HfZrO4 [Pc], F on O's site next to F on O's site, polar orthorhombic phase, Hf and Zr in alternate (001) planes, charge +1, spin 1/2, on the O site with 1 Hf and 2 Zr at a mean 2.11 Å and the O site with 2 Hf and 1 Zr at a mean 2.11 Å, about C1 symmetry, nucleus: Zr with 7 O at 2.06 to 2.26 Å, 3.42 Å from the atom with the most spin | hybrid DFT (HSE06) (remark: hardly checked against measurements for such a metal; this charge is never the stable one; much of the isotropic part may be the PAW potential's error; the isotropic part is numerically unsure by about 3 MHz; the orbital term is left out, and may be large; the isotropic part lacks core polarization) | A(⁹¹Zr) principal value (smallest in magnitude) -13.9 MHz | A(⁹¹Zr) principal value (middle in magnitude) -17.0 MHz | zirconium-91 principal hyperfine coupling (largest in magnitude) -17.6 MHz
monoclinic ZrO2 [P21/c], Ca on Zr's site next to F on O's site, charge 0, spin 1/2, on the O site with 3 Zr at a mean 2.09 Å, about C1 symmetry, nucleus: Zr with 7 O at 2.05 to 2.30 Å, 4.03 Å from the atom with the most spin | hybrid DFT (HSE06) (remark: this charge is never the stable one; the isotropic part is numerically unsure by about 3 MHz; the isotropic part lacks core polarization) | A(⁹¹Zr) principal value (smallest in magnitude) -5.43 MHz | A(⁹¹Zr) principal value (middle in magnitude) -5.53 MHz | zirconium-91 principal hyperfine coupling (largest in magnitude) -17.0 MHz